Q: What does r²SCAN+rVV10 give for LiCaSb2 (P4/nmm)?
A: The ΔE_f is -0.7 eV/atom.

Task: estimate the r²SCAN's bands fitted to HSE06's (with spin-orbit coupling) result for orthorhombic ZnBe4S5 (Imm2) (temperature: 900, bands: hse06, carriers: holes, doping: 19).
Answer: energy gap E_g of the band structure used, at the HSE06+SOC level 3.83 eV

Q: What does r2SCAN give for tetragonal YBi2O4Cl (P4/mmm)?
A: The high-frequency dielectric constant is 5.07, the lowest Γ-point optical vibrational wavenumber is 57 cm^-1 and the highest optical phonon frequency for q → 0 including the nonanalytic term is 554 cm^-1.

Task: estimate the r2SCAN result for LaAlGe (I41md).
Answer: density 5.61 g/cm^3, energy above the lowest-energy combination of other phases -66 meV/atom, cohesive energy 4.61 eV/atom and DOS at E_F 0.11 per eV per atom

Q: What does r²SCAN+rVV10 give for monoclinic CuZnSn3P5 (P2_1)?
A: The largest principal effective mass of holes is 0.87 m0, the vertical energy spacing from the valence band edge to the next band below is 0.08 eV, the minimum CB to CB+1 separation ΔE_min around the CBM is 0.00 eV, the smallest energy separation to the next band among states near the valence band maximum is 0.01 eV, the abs(E_c↑ − E_c↓) is 0.00 eV and the depth of the highest opposite-spin valence state below the valence band maximum is 0.00 eV.

Q: What does r²SCAN+rVV10 give for orthorhombic AlB3O6 (Iba2)?
A: The calculated energy band gap is 4.9 eV.

Q: What does r²SCAN+rVV10 give for rhombohedral MgAl2Te2Se2 (R-3m)?
A: The volume is 28 A^3/atom.

Q: What does r2SCAN give for tetragonal CaRh2Si2 (I4/mmm)?
A: The magnetic moment per atom is 0.0 μB per atom.